the reaction (CH3)2NNH2* → N(CH3)2* + NH2* on Rh(111) precovered with 2.5 Me-amd per nm² (1.57 nm² cell, Me-amd: N,N'-dimethylacetamidinate) was studied in optB88-vdW//rev-vdW-DF2 (remark: the same calculation in rev-vdW-DF2 missed its lab check on clean surfaces' barriers), where its activation barrier from the adsorbed reactant equals 0.33 eV.